Sn2Ge2STe3 (R3m), +3% biaxial strain in the (0001) plane / DFT-LDA / energy relative to the unstrained cell 12.98 meV/atom / mean in-plane stress, positive in tension 2.548 GPa
monoclinic HgZn2CdSSe3 (Cm, no. 8), +1.5% biaxial strain parallel to (001) / Stillinger-Weber (force field) / energy relative to the unstrained cell 3.497 meV/atom / mean in-plane stress, positive in tension 1.521 GPa
monoclinic Sr5MgO6 (C2/m, no. 12), ε_biax = +3% in the (100) plane, all other strains zero / rigid-ion Morse (force field) / energy relative to the unstrained cell 14.91 meV/atom / mean in-plane stress, positive in tension 4.701 GPa
bixbyite In2O3, -1.2% biaxial strain parallel to (001) / PET-OMAD-S+D3(BJ) (machine-learned potential) / energy relative to the unstrained cell 2.846 meV/atom / mean in-plane stress, positive in tension -2.949 GPa
tetragonal Ba2ZrTiN4 (P4mm, no. 99), +2.4% biaxial strain parallel to (001) / r2SCAN meta-GGA / energy relative to the unstrained cell 13.04 meV/atom / mean in-plane stress, positive in tension 5.045 GPa
tetragonal Ga4NP2As (I-42m, no. 121), [110], [001] shear strain component = +3.6% / DFT (PBEsol) / energy relative to the unstrained cell 5.496 meV/atom / shear stress 2.715 GPa
hexagonal-diamond Ge (P63/mmc), -1.5% uniaxial strain along [1-100] / PET-MAD-S 1.6 (machine-learned potential) / energy relative to the unstrained cell 1.730 meV/atom / uniaxial stress, positive in tension -1.582 GPa
hexagonal Mg3ZnO4 (P-6m2, no. 187), -0.75% biaxial strain parallel to (0001) / rigid-ion Morse (force field) / energy relative to the unstrained cell 1.089 meV/atom / mean in-plane stress, positive in tension -2.127 GPa
theta-Al2O3 (C2/m, no. 12), +2.4% [100] uniaxial strain / DFT (PBEsol) / energy relative to the unstrained cell 3.021 meV/atom / uniaxial stress, positive in tension 4.556 GPa
trigonal Al2PAs (P3m1, no. 156), -1.5% [0001] uniaxial strain / DFT (PBEsol) / energy relative to the unstrained cell 2.194 meV/atom / uniaxial stress, positive in tension -2.159 GPa
tetragonal PH4Br (P4/nmm, no. 129), [100], [001] shear strain component = +1.5% / rVV10 / energy relative to the unstrained cell 0.137 meV/atom / shear stress 0.228 GPa
CuPt-ordered InAlP2 (R3m, no. 160), ε_biax = -3% in the (0001) plane, all other strains zero / GFN1-xTB (tight binding) / energy relative to the unstrained cell 23.38 meV/atom / mean in-plane stress, positive in tension -5.631 GPa
rhombohedral SrAg6F8 (R-3, no. 148), -1.5% [1-100] uniaxial strain / PET-MAD-S 1.6 (machine-learned potential) / energy relative to the unstrained cell 0.247 meV/atom / uniaxial stress, positive in tension -0.224 GPa
MgO, [001], [110] shear strain component = +4.5% / DFT-LDA / energy relative to the unstrained cell 8.810 meV/atom / shear stress 6.928 GPa
B3 BeTe, ε_biax = +2.4% in the (110) plane, all other strains zero / vdW-DF3-opt1 / energy relative to the unstrained cell 10.81 meV/atom / mean in-plane stress, positive in tension 3.272 GPa
monoclinic Cd2Hg3STe4 (Cm, no. 8), -2.4% [010] uniaxial strain / N12 / energy relative to the unstrained cell 2.693 meV/atom / uniaxial stress, positive in tension -1.031 GPa
perovskite KTaO3, +0.5% [110] uniaxial strain / r2SCAN meta-GGA / energy relative to the unstrained cell 0.247 meV/atom / uniaxial stress, positive in tension 1.511 GPa
trigonal CoPdNi4 (P3m1, no. 156), +1.2% [11-20] uniaxial strain / EAM (force field) / energy relative to the unstrained cell 0.892 meV/atom / uniaxial stress, positive in tension 1.972 GPa
orthorhombic Ta2O5 (Cmmm, no. 65), [001], [100] shear strain component = +4.5% / r2SCAN meta-GGA / energy relative to the unstrained cell 5.893 meV/atom / shear stress 3.046 GPa
orthorhombic Pt2SeS (Fmmm, no. 69), -2.25% uniaxial deformation along [100], cell otherwise fixed / OFR2 / energy relative to the unstrained cell 6.169 meV/atom / uniaxial stress, positive in tension -4.304 GPa
monoclinic Pb5SeTe4 (C2/m, no. 12), +1% biaxial strain parallel to (010) / DFT (PBEsol) / energy relative to the unstrained cell 1.746 meV/atom / mean in-plane stress, positive in tension 0.854 GPa
tetragonal SnSi3 (P-4m2, no. 115), +3% uniaxial deformation along [100], cell otherwise fixed / PET-MAD-S 1.6 (machine-learned potential) / energy relative to the unstrained cell 8.109 meV/atom / uniaxial stress, positive in tension 3.688 GPa
rhombohedral Ba4SrTe5 (R-3m, no. 166), +1.2% [0001] uniaxial strain / MS-PBEl / energy relative to the unstrained cell 0.605 meV/atom / uniaxial stress, positive in tension 0.398 GPa
rock-salt GaN (Fm-3m), -2% biaxial strain in the (111) plane / PET-OMat-S+D3(BJ) (machine-learned potential) / energy relative to the unstrained cell 13.26 meV/atom / mean in-plane stress, positive in tension -11.44 GPa